DFT results

compound & symmetry & case & theory & remark & result \\
\hline
Sc2Zn2Al & P4/mbm & (100) surface, 10.1 Å film & SG4 & doubtful & N(E) within ~0.2 eV of E$_{F}$ 0.875 states/eV per atom \\
(001)-oriented monoclinic Hf$_{3}$Se$_{4}$ surface & #12 & 11.8 Å thick film & PBEsol & - & N(E) within ~0.2 eV of E$_{F}$ 0.358 states/eV per atom \\
(100)-oriented orthorhombic MgZrRh surface & #62 & 11.1 Å thick film & PBEsol & - & N(E) within ~0.2 eV of E$_{F}$ 0.644 states/eV per atom \\
LaRh2 & P63/mmc & (10-10) surface, 13.9 Å film & HSE06 & - & N(E) within ~0.2 eV of E$_{F}$ 0.562 states/eV per atom \\
(001)-oriented cubic CaIrP surface & #198 & 6.1 Å thick film & r2SCAN & - & N(E) within ~0.2 eV of E$_{F}$ 0.547 states/eV per atom \\
Ru2RhAl3 & P4/mmm & (110) surface, 4.2 Å film & r2SCAN & - & N(E) within ~0.2 eV of E$_{F}$ 0.917 states/eV per atom \\
(110)-oriented tetragonal Co$_{4}$PdAl$_{5}$ surface & #123 & 7.9 Å thick film & WC & - & N(E) within ~0.2 eV of E$_{F}$ 0.774 states/eV per atom \\
(110)-oriented monoclinic BaLa$_{8}$Ir$_{4}$ surface & #12 & 8.2 Å thick film & HSE06 & - & N(E) within ~0.2 eV of E$_{F}$ 0.667 states/eV per atom \\
(110)-oriented tetragonal Ta$_{3}$Nb$_{5}$ surface & #123 & 6.9 Å thick film & r2SCAN+D3(BJ)-ATM & doubtful & N(E) within ~0.2 eV of E$_{F}$ 1.132 states/eV per atom \\
(110)-oriented monoclinic La$_{8}$PtAu$_{2}$ surface & #12 & 5.0 Å thick film & r2SCAN & - & N(E) within ~0.2 eV of E$_{F}$ 1.270 states/eV per atom \\
WC-type ZrSe & P-6m2 & (11-20) surface, 10.6 Å film & r2SCAN & - & N(E) within ~0.2 eV of E$_{F}$ 0.442 states/eV per atom \\
Y4SeS2 & R-3m & (10-11) surface, 10.0 Å film & BEEF-vdW & - & N(E) within ~0.2 eV of E$_{F}$ 0.705 states/eV per atom \\
ScZrIn & I4mm & (100) surface, 6.6 Å film & r2SCAN & - & N(E) within ~0.2 eV of E$_{F}$ 1.292 states/eV per atom \\
Co8Ga & I4/mmm & (001) surface, 3.5 Å film & PBEsol & - & N(E) within ~0.2 eV of E$_{F}$ 1.165 states/eV per atom; spin polarization around the Fermi energy -68.95 %; largest atomic spin magnetic moment 1.751 Bohr magnetons \\
(10$\bar{1}$0)-oriented hexagonal Cu$_{11}$Al surface & #189 & 7.6 Å thick film & PBEsol & doubtful & N(E) within ~0.2 eV of E$_{F}$ 0.402 states/eV per atom \\
(0001)-oriented hexagonal V$_{3}$Zn$_{3}$Al surface & #176 & 6.5 Å thick film & PBEsol & - & N(E) within ~0.2 eV of E$_{F}$ 0.890 states/eV per atom \\